Crystal & Symmetry & System & Theory & Result \\
\hline
ordered GaTeBr$_{0.5}$I$_{0.5}$ & Cm & point defect V$_{Br}^{×}$, relative to the pure elements, supercell of 36 atoms & r²SCAN+D3(BJ) & formation energy E$_f$ 2.67 eV \\
TaCoRu & Imma & - & PET-OMat-S (machine-learned potential) & Hill-averaged shear modulus G$_H$ 88.12 GPa; polycrystalline Young's modulus (Hill) 236.2 GPa; maximum zone-centre phonon frequency ω$_{max}$ of the modelled cell 335.2 cm^-1; Poisson's ratio (Voigt–Reuss–Hill average) 0.340; v$_L$ (polycrystal) 5.221 km/s; v$_t$ (polycrystal) 2.568 km/s \\
HfZrN & P3m1 & (11-20) surface, 14.5 Å film & HSE06 & work function 3.03 eV \\
Zr$_4$AuGe(101) surface & P4/mcc & film thickness 6.3 Å & LDA & work function 3.32 eV \\
Pd$_5$Au$_2$Cu & Pbam & point defect Au$_{Cu}^{×}$, periodic cell with 32 atoms & r²SCAN & mean outward relaxation of the nearest neighbours around the defect 0.042 Å; greatest distance moved by any host atom 0.070 Å \\
YScRhPt & P4mm & point defect V$_{Pt}^{×}$, relative to the pure elements, supercell of 32 atoms & PBEsol & formation energy E$_f$ 2.10 eV \\
Pd$_4$Ni & R$\bar{3}$m & point defect V$_{Ni}^{×}$, Pd-rich environment, 35 atoms per supercell & PBEsol & formation energy E$_f$ 1.39 eV \\
Y$_6$As$_2$PTe$_3$ & P$\bar{1}$ & point defect Cl$_{Te}$ (site 2 of 2), 1 in every 9 substituted & r²SCAN & substitution energy 0.04 eV \\
Pt$_4$PdZn$_5$(110) surface & P4/mmm & film thickness 6.0 Å & HSE06 & work function 4.67 eV \\
α-P$_3$N$_5$ & C2/c & point defect Se$_{N}$ (site 2 of 3), 1 in every 20 substituted & PBEsol & substitution energy 4.62 eV \\
pentlandite-type FeCo$_8$S$_8$ & - & point defect V$_{S}^{×}$ (5-fold site), relative to the pure elements, supercell of 34 atoms & PBEsol & formation energy E$_f$ 5.58 eV \\
CaPt$_2$GaSi(100) surface & P4/nmm & film thickness 8.3 Å & TM & calculated E$_{gap}$ 0.00 eV \\